DFT results

DFT-r2SCAN predicts that an O atom (bonded to 2 In and 2 Ga; to 1 In and 2 Ga without the defect; 3.31 Å from the defect) at interstitial H (charge +1; as a hydroxyl; nearest metals Ga at 2.6 Å, In at 2.7 Å, In at 2.7 Å, Ga at 3.0 Å and Zn at 3.4 Å) in amorphous InGaZnO4 (remark: such values missed their lab check; a learned potential made the glass; includes a lasting rearrangement of the glass) has a quadrupole coupling C_Q of ¹⁷O of -2.66 MHz and a field-gradient asymmetry η of 0.31.
DFT-r2SCAN predicts that an O atom (bonded to 3 Ga; 3.53 Å from the defect) at an O vacancy with two H 4.2 and 7.2 Å away (charge +2; as one H on metal and a hydroxyl; the missing O was bonded to 3 Ga; the metals nearest to the vacant site are Ga at 1.9 Å, Ga at 2.2 Å, Ga at 2.3 Å, Ga at 3.0 Å and Ga at 3.0 Å) in amorphous In-Ga-O with In:Ga = 1:5 (remark: not checked against measurements; a learned potential made the glass; without the cell's charged background, about 0.2 eV higher per unit of positive charge; with the core hole its sign may differ) has an initial-state O 1s binding-energy shift (relative to its element's mean in the defect-free film) of 0.27 eV and an initial-state O 1s binding-energy shift (relative to the same atom without the defect) of 0.13 eV.
HSE06-D3(BJ)//r2SCAN+rVV10 predicts that the reaction F* + H* → HF(g) (recombinative desorption) at facing atoms of two dimer rows (Si-F and Si-H) on otherwise passivated Si(001)-(2×1):H surface (in-plane supercell area of 2.36 nm²) (remark: r2SCAN+rVV10 missed its lab check on barriers) has an activation barrier of 3.28 eV, a reverse barrier (from the adsorbed products) of 0.09 eV and an overall barrier (largest rise from any state to a later one, desorption included) of 3.28 eV.
PBE0-D3(BJ)//ωB97X-D3(BJ) predicts that gaseous SbCl3(py) (name: trichloro(pyridine)antimony) (remark: not checked against measurements) has a vertical ionization energy of 9.16 eV, an adiabatic ionization energy of 8.47 eV, a vertical electron affinity of 0.40 eV, an adiabatic electron affinity (the anion is in loosely held pieces) of 1.68 eV and an anion vertical detachment energy (the anion is in loosely held pieces) of 3.73 eV.